Simulation summary

Within PBE+D3(BJ), a sheet of FeS (P4/nmm) (4 layers) (remark: doubtful) is found to have a mean distance to the nearest neighbour of 2.159 Å, a height between the outermost atoms of 17.16 Å and a mean spacing of the layers of 4.904 Å.
Within PBE, a (10-10)-oriented H-phase Ti2AlC surface (8.0 Å thick film) is found to have a mean distance to the nearest neighbour of 2.246 Å, a distance between the film's outermost nuclei of 6.894 Å and a shortest distance between two atoms of 2.043 Å.
Within SevenNet-0 (machine-learned potential), cubic Rb4ClF3 (No. 221) is found to have a transverse speed of sound in a polycrystal of 1.891 km/s and an elastic Debye temperature of 205.7 K.
a (11-20)-oriented trigonal AgBiAsI surface (No. 156) (4.3 Å thick film) was studied in WC, where its ionization energy equals 4.90 eV.
A two-dimensional structure of trigonal Hf2ZrSe6 (No. 162) (1-layer-thick film) was studied in HSE06@PBE, where its electron affinity equals 4.66 eV.
Within PBE, a (110)-oriented CsCl-type CsI surface (6.6 Å thick film) is found to have a mean distance to the nearest neighbour of 3.934 Å, a distance between the film's outermost nuclei of 3.280 Å and a shortest distance between two atoms of 3.934 Å.
Within PBE, P_Te (site 5 of 6) in a sheet of InSb3Te6 (P doping level: 16.7%) (remark: doubtful) is found to have a work function of 5.01 eV.
Within PBEsol, Mn2As (P4/nmm) is found to have a density of states within about 0.2 eV of the Fermi level of 0.622 states/eV per atom, a spin polarisation near the Fermi level of -27.34 % and a largest spin moment on one atom of 2.822 μB. Experiment gives it an ordered moment of 3.5 μB (Cu2Sb (C38) type, for Mn, 298 K, B site, neutron diffraction).
Within PBEsol, orthorhombic ordered AlP0.5As0.5 (No. 31) (remark: without LO-TO splitting) is found to have a top optical phonon of 427 cm-1.
A two-dimensional structure of hexagonal BN (No. 187) (2-layer) was studied in LDA (remark: doubtful), where its electron affinity equals 1.95 eV. Experimentally, BN (cubic, F-43m) has an electron affinity of -0.3 eV.
a (010)-oriented orthorhombic ordered Cd0.5Zn0.5F2 surface (No. 65) (14.0 Å thick film) was studied in PBE0@PBE, where its electron affinity equals 4.58 eV.
Within PBEsol, a (100)-oriented β-SbO2 surface (No. 15) (8.7 Å thick film) is found to have a work function of 5.44 eV.
A (110)-oriented film of CoSi (thickness ≈ 10 Å, Ni substituted for the outermost Co) was studied in LDA (remark: doubtful), where its work function equals 5.04 eV.
Within Stillinger-Weber (force field), monoclinic ordered Cd0.4Hg0.2Zn0.4Te (No. 8) is found to have a volume of 31.6 Å³/atom.
Within PBEsol, monoclinic ordered Sc0.5Al0.5N (No. 8) is found to have a theoretical smallest direct gap of 1.633 eV.
The (100) surface of Ga2AlSbAs2 (I-4m2) (8.2 Å film) was studied in SevenNet-l3i5 (machine-learned potential), where its surface energy equals 0.52 J/m2.